{"compound": "reaction CHCl2Br(g) + e⁻ → CCl2Br⁺(g) + H⁻(g) + e⁻", "method": "CCSD(T)//ωB97X-D3(BJ)", "remark": "not checked against measurements", "thermochemical threshold at 0 K [eV]": 11.23}
{"compound": "Al(N(CH3)2)3 adspecies on the (110) surface of Al/Co-terminated CoAl", "method": "optB88-vdW//rev-vdW-DF2", "remark": "the same calculation in rev-vdW-DF2 missed its lab check", "E_ad (negative = bound) [eV]": -2.67, "E_f (vs. Al(s), CH4(g), NH3(g), H2(g)) [eV]": 1.96}
{"compound": "isolated hydrogen adatom on an unsupported 2H-WSe2 monolayer", "method": "r2SCAN+rVV10", "most stable charge state for E_F at midgap [e]": 0.00}
{"compound": "wurtzite Al0.75Sc0.25N with La on 8.33% of the cation sites", "system": "(0001) film at -1% biaxial strain, one quasi-random Al32Sc12La4N48 cell", "method": "DFT-LDA", "remark": "not checked against measurements", "lattice parameter a [Å]": 3.239, "lattice constant c [Å]": 5.082}